Simulation summary

Formula & Case & Functional & Remark & E_VBM − E_VBM(wurtzite), aligned at the anions [eV] & LUMO level relative to the wurtzite phase's LUMO, aligned at the anions [eV] \\
\hline
rock salt ZnO with Li on 8.33% of the cation sites and Y on 8.33% of the cation sites & stress-free, one quasi-random Zn40Li4Y4O48 cell & HSE06 on r²SCAN+rVV10 geometries & not checked against measurements & -0.10 & 0.35 \\
GaN:Sr,Si (8.33 and 8.33 cat%, respectively), layered hexagonal structure with the layers fixed flat & σ = 0, single SQS configuration, Ga40Sr4Si4N48 & HSE06 on r²SCAN+rVV10 geometries & not checked against measurements & 0.13 & -0.16 \\
NaCl-type AlN with 8.33% Li and 8.33% P substitution on the cation sublattice & σ = 0, single SQS configuration, Al40Li4P4N48 & HSE06 on r²SCAN+rVV10 geometries & not checked against measurements & -0.23 & 0.74 \\
NaCl-type AlN with 16.7% Be and 16.7% Ge substitution on the cation sublattice & σ = 0, single SQS configuration, Al32Be8Ge8N48 & HSE06 on r²SCAN+rVV10 geometries & not checked against measurements & 0.15 & -0.22 \\